Compound  Symmetry  System  Method  Remark  Substitution energy [eV]
In₂S₃  R-3c, No. 167  Ge_In, 1-in-12 replacement  LDA  -  1.31
GaAs  P3m1, No. 156  Fe_Ga, 1-in-18 replacement  PET-OMat-S (machine-learned potential)  -  1.73
MgMnTe2  P-4m2  In substituting for Mg, 1 in 8  MACE-MPA-0 (machine-learned potential)  -  1.23
Pt₅NiGe₃Si  Amm2, No. 38  As_Ge (7-fold site), 1-in-9 replacement  LDA  doubtful: it includes the strain energy of another functional's geometry  0.55
ordered W₀.₅Mo₀.₅S₂  P-6m2, No. 187  Sb_Mo, (0001)-oriented, in-plane biaxial strain of +2%, 1 of 4 sites doped  PBE+D3(BJ)  -  5.18
LaRu2P2  I4/mmm  Se substituting for P, 1 in 10  PBEsol  -  1.11
InGaPAs  P-4m2, No. 115  Cd_Ga, at a (001) biaxial strain of +1.5% (ordered structure's axes), site fraction 1/8  PBE  doubtful: it includes the strain energy of another functional's geometry  1.06
Ir4In5Ga3  P-43m  Cd substituting for Ga, 1 in 6  r2SCAN  -  0.56
AlTaO4  C2/m  Cl substituting for O (site 1 of 4), 1 in 24  SevenNet-0 (machine-learned potential)  -  4.40
MgZnO2  P-6m2  F substituting for O (next to 3 Mg and 2 Zn), 1 in 16  SevenNet-0+D3(BJ) (machine-learned potential)  -  0.52
LaNi₂SnSi  I4mm, No. 107  Ga_Si, 1-in-5 replacement  PET-OMAD-S (machine-learned potential)  -  0.46
CuInSTe  R3m, No. 160  Cd_Cu, 1-in-7 replacement  r2SCAN  -  -0.15
B1 AlAs  -  Se_As, 1-in-27 replacement  PBEsol  doubtful  -0.93
In₂GaAl₃N₆  Cm, No. 8  Zr_In (site 1 of 2), 1-in-6 replacement  PBEsol  -  -1.90
TaMoS2Se2  P-6m2  Te substituting for Se, 1 in 8  PBE+D3(BJ)  -  0.63
CdCl₂  C2/m, No. 12  Mg_Cd, 1-in-12 replacement  rev-vdW-DF2  -  -2.44
GeSc₂Se₂Te₂  R3m, No. 160  Br_Se (3-fold site), 1-in-8 replacement  r2SCAN  doubtful: it includes the strain energy of another functional's geometry  0.01
ZnCdSn₂O₆  R3, No. 146  Ga_Sn (site 2 of 2), 1-in-8 replacement  PBEsol  -  1.53
VNb₂CN₂  P-6m2, No. 187  Sb_V, 1-in-4 replacement  r2SCAN  -  6.22
kesterite-type Cu₂ZnSnS₄  -  Li_Zn, 1-in-4 replacement  MACE-MPA-0 (machine-learned potential)  -  -0.68
GaAlAs2  P1  Mg substituting for Al (site 1 of 3), 1 in 6  WC  doubtful: it includes the strain energy of another functional's geometry  0.82
TaRu3  Pm-3m  Fe substituting for Ru, 1 in 24  PBE  -  0.24
CLYC (Cs₂LiYCl₆)  -  Tl_Cs, 1-in-8 replacement  MACE-MPA-0+D3(BJ) (machine-learned potential)  -  2.35
IrCuAl4  R-3m  Pt substituting for Ir, 1 in 4  PBE  -  -0.51
BiSbSe₂Te  R3m, No. 160  I_Te, 1-in-7 replacement  LDA  doubtful: it includes the strain energy of another functional's geometry  -0.09
beta-Si₃N₄  -  O_N (site 1 of 2), 1-in-16 replacement  AM05  doubtful: it includes the strain energy of another functional's geometry  1.31
SnCoO2  R-3m  In substituting for Sn, 1 in 7  PBE  doubtful: it includes the strain energy of another functional's geometry  -0.37
CuZn  R-3m, No. 166  Al_Zn, 1-in-16 replacement  PBE  doubtful: it includes the strain energy of another functional's geometry  -0.20
theta-Al2O3  C2/m  Ga substituting for Al (4-fold site), 1 in 12  MACE-MPA-0 (machine-learned potential)  -  2.85
Ti₃SnS₈  -  Nb_Ti in a sheet, 1-in-9 replacement  PBE  doubtful  0.76
Sc₄GeTe₇  P-3m1, No. 164  Sb_Te (site 4 of 4), 1-in-21 replacement  LDA  doubtful: it includes the strain energy of another functional's geometry  1.03
WNb₃  Pmmm, No. 47  Ta_Nb (site 2 of 3), biaxially strained by -0.8% in the (100) plane ({110} in cubic notation), substituted fraction 1/24  PBEsol  -  0.03